Calculated properties

| compound | space group | case | method | remark | result | experimental value |
|---|---|---|---|---|---|---|
| (001)-oriented beryllium diphosphide surface | P4$_1$2$_1$2, #92 | 8.5 Å film | r2SCAN | - | conduction band minimum below the vacuum level 4.13 eV | - |
| (0001)-oriented A-type terbium(III) oxide surface | - | 5.8 Å film | r2SCAN | doubtful: the cells may be in different spin or electronic states, so their differences needn't come from the stated change | theoretical band-gap energy 0.00 eV | bulk Tb2O3 (Ia-3): band gap 3.8 eV |
| Ba2LaO3 | Immm | - | BEEF-vdW | doubtful: it includes the strain energy of another functional's geometry | E$_f$ -2.74 eV atom⁻¹ | - |
| In4N2PSb | Amm2 | - | HSE06 | - | average DOS within approximately ±0.4 eV of the Fermi level 0.125 states/eV per atom | - |
| Th3As4 | I-43d | Y substituting for Th, 1 in 12 | r2SCAN | - | a-axis length 8.884 Å; average distance from the dopant site to its 8 nearest neighbors 3.072 Å; change in average atomic volume -0.703 % | - |
| IrO2 | P42/mnm | As substituting for O, 1 in 16 | HSE06 | - | average DOS within approximately ±0.4 eV of the Fermi level 0.317 states/eV per atom | - |
| Sc$_6$InS$_4$ | P2$_1$/m, #11 | neutral Sc-site vacancy (V$_{Sc}$) (6-fold site), 44-atom cell | PBEsol | - | average DOS within approximately ±0.4 eV of the Fermi level 0.532 states/eV per atom | - |
| LaRuSbO$_6$ | P312, #149 | Cr replacing Ru (Cr$_{Ru}$), 1 in 6 | HSE12 | - | theoretical maximum gap around the Fermi energy 1.041 eV; theoretical energy gap between occupied and unoccupied states 0.000 eV; net μ$_{spin}$ per cell 14 μB; max. atomic spin moment m$_s$ 2.630 μB | - |